## Ga₂AlMo₃Sb₃ [#42], -1.6% biaxial strain in the (100) plane
PET-OMAD-S (machine-learned potential) results
average volume per atom: 16.5 A^3/atom